Simulation summary

PBE0 run on monoclinic HfO2, (Sr_{Hf} + La_{Hf}) complex finished: pairing energy for La_{Hf}′ + Sr_{Hf}′′ → (La_{Hf}–Sr_{Hf})′′′ (positive = bound) = -0.25 eV